Simulation summary

ωB97M-V//ωB97X-D3(BJ) predicts that gaseous GeH4 (name: germane) has an IP_vert of 12.23 eV.
r²SCAN-D4//ωB97X-D3(BJ) gives gaseous CoCl(NH2) (name: amidochlorocobalt) (remark: not checked against measurements; an electronic state is unsure) an IP_vert of 8.96 eV, a vertical electron affinity of 1.65 eV and an adiabatic electron affinity (EA_a) of 1.70 eV.
B2GP-PLYP-D3(BJ)//ωB97X-D3(BJ) predicts that gaseous Zr(tBu)Cl3 (name: (tert-butyl)trichlorozirconium) (remark: not checked against measurements) has an IP_vert of 8.87 eV, an adiabatic ionisation energy of 8.13 eV, a vertical electron affinity of 0.51 eV, an adiabatic electron affinity (EA_a) of 1.07 eV and an anion vertical electron detachment energy (VEDE) of 1.59 eV.
B2GP-PLYP-D3(BJ)//ωB97X-D3(BJ) predicts that gaseous Ir(CO)(NO) (name: carbonyl(nitrosyl)iridium) (remark: not checked against measurements; the double hybrid and the other functionals disagree; spin-contaminated) has an IP_vert of 9.65 eV and an adiabatic ionisation energy of 9.52 eV.
B2GP-PLYP-D3(BJ)//ωB97X-D3(BJ) gives gaseous AlH2(OSiH3) (name: dihydrido(siloxo)aluminium) (remark: not checked against measurements) an IP_vert of 10.71 eV, an adiabatic ionisation energy of 10.29 eV, an adiabatic electron affinity (EA_a) of 0.26 eV and an anion vertical electron detachment energy (VEDE) of 1.16 eV.
PBE0-D3(BJ)//ωB97X-D3(BJ) predicts that gaseous TiPhCl3 (name: trichloro(phenyl)titanium) (remark: not checked against measurements) has an IP_vert of 9.41 eV, an adiabatic ionisation energy of 8.99 eV, a vertical electron affinity of 1.99 eV, an adiabatic electron affinity (EA_a) of 2.43 eV and an anion vertical electron detachment energy (VEDE) of 2.80 eV.
B2GP-PLYP-D3(BJ)//ωB97X-D3(BJ) predicts that gaseous SiH2(C2H4) (name: (ethylene)dihydridosilicon) (remark: not checked against measurements) has an IP_vert of 9.21 eV and an adiabatic ionisation energy of 8.34 eV.
B2GP-PLYP-D3(BJ)//ωB97X-D3(BJ) gives gaseous SiH2(NHtBu) (name: (tert-butylamido)dihydridosilicon) (remark: not checked against measurements) an IP_vert of 7.01 eV, an adiabatic ionisation energy of 6.12 eV, a vertical electron affinity of 0.21 eV, an adiabatic electron affinity (EA_a) of 0.98 eV and an anion vertical electron detachment energy (VEDE) of 1.72 eV.
CCSD(T)//ωB97X-D3(BJ) predicts that gaseous SF (name: sulfur monofluoride) (remark: not checked against measurements) has an IP_vert of 10.25 eV, a vertical electron affinity of 2.04 eV and an anion vertical electron detachment energy (VEDE) of 2.38 eV.
B2GP-PLYP-D3(BJ)//ωB97X-D3(BJ) predicts that gaseous Ru(CO)3(thf) (name: tricarbonyl(tetrahydrofuran)ruthenium) (remark: not checked against measurements) has an IP_vert of 7.81 eV, an adiabatic ionisation energy of 6.98 eV, a vertical electron affinity of 0.29 eV, an adiabatic electron affinity (EA_a) of 0.93 eV and an anion vertical electron detachment energy (VEDE) of 2.08 eV.
r²SCAN-D4//ωB97X-D3(BJ) gives gaseous C3H6 (name: propene) (remark: this method's mean absolute error is over its lab check's limit) an IP_vert of 9.66 eV.
B2GP-PLYP-D3(BJ)//ωB97X-D3(BJ) gives gaseous Ni(CO)3(SMe2) (name: tricarbonyl(dimethyl sulfide)nickel) (remark: not checked against measurements; the double hybrid and the other functionals disagree) an IP_vert of 9.52 eV and an adiabatic ionisation energy of 9.19 eV.
r²SCAN-D4//ωB97X-D3(BJ) gives gaseous GaCl2(dmp) (name: dichloro(3-dimethylaminopropyl)gallium) (remark: not checked against measurements) an IP_vert of 8.97 eV, an adiabatic ionisation energy of 8.27 eV, an AEA with rearrangement upon electron attachment of 0.23 eV and a VDE (rearranged anion) of 2.37 eV.
PBE0-D3(BJ)//ωB97X-D3(BJ) predicts that gaseous SnF2(OH)2 (name: difluorodihydroxotin) (remark: not checked against measurements) has an IP_vert of 12.29 eV, an adiabatic ionisation energy of 11.40 eV, a vertical electron affinity of 0.82 eV, an adiabatic electron affinity (EA_a) of 1.75 eV and an anion vertical electron detachment energy (VEDE) of 3.42 eV.
CCSD(T)//ωB97X-D3(BJ) predicts that gaseous TaCl3(OH) (name: trichloro(hydroxo)tantalum) (remark: not checked against measurements) has an IP_vert of 7.40 eV, an adiabatic ionisation energy of 6.69 eV, a vertical electron affinity of 0.85 eV, an adiabatic electron affinity (EA_a) of 1.73 eV and an anion vertical electron detachment energy (VEDE) of 2.59 eV.
ωB97M-V//ωB97X-D3(BJ) gives gaseous SnMe3(OCH2CF3) (name: trimethyl(2,2,2-trifluoroethoxo)tin) (remark: not checked against measurements) an IP_vert of 9.64 eV and an adiabatic ionisation energy of 8.87 eV.